ScLuGe₂O₇ [C2, #5]
functional: DFT-PBE
remark: doubtful: it includes the strain energy of another functional's geometry
E_form: -2.50 eV/atom

NbSnS2Se2 [Pmm2]
functional: PBE+D3(BJ)
E_form: -0.55 eV/atom

AlNaKCsH₆ [F4̄3m, #216]
functional: PET-OMat-S (machine-learned potential)
E_form: -0.25 eV/atom

baddeleyite-type hafnium oxide
functional: PW91
remark: doubtful: it includes the strain energy of another functional's geometry
E_form: -3.67 eV/atom
observed: formation enthalpy = -1117.6 kJ/mol, or -3.861 eV/atom (monoclinic, 298 K, combustion calorimetry)

RbKCl2 [P4/mmm]
functional: DFT (LDA)
E_form: -2.12 eV/atom

WMoSe2Te2 [Pmn21]
functional: DFT-PBE
remark: doubtful: it includes the strain energy of another functional's geometry
E_form: -0.28 eV/atom

EuGe₂ (europium digermanide) [P6/mmm, #191]
functional: MACE-MPA-0 (machine-learned potential)
E_form: -0.51 eV/atom

SnGeO4 [P21/c]
functional: DFT-PBEsol
E_form: -1.75 eV/atom

Sc₂Ge₂Te₅ [P3̄m1, #164]
functional: r2SCAN+rVV10
E_form: -0.76 eV/atom

W₂VSiGe₅ [Cm, #8]
functional: DFT-PBE
E_form: 0.00 eV/atom

Mg3ZnSi4N8 [P1]
functional: BLYP
E_form: -1.23 eV/atom

t-zirconia
functional: DFT-r2SCAN
remark: doubtful: it includes the strain energy of another functional's geometry
E_form: -3.78 eV/atom
observed: ZrO2 (baddeleyite, P21/c): formation enthalpy = -1100.6 kJ/mol